Calculated properties

When bis(ethylcyclopentadienyl)ruthenium adsorbed on a full inhibitor layer of (dimethylamino)trimethylsilane (bound by SiMe3(NMe2) + H* → SiC3H9* + C2H7N; 3.4 per nm²), less one molecule per cell, on a-InGaZnO4 with an OH site density of 6.9 sites/nm² (1.16 nm² supercell) is calculated with r²SCAN+rVV10 (remark: not checked against measurements; one patch of a glass that a learned potential made; the slab has a lower form), the adsorption energy of the intact molecule, negative when bound is -0.73 eV.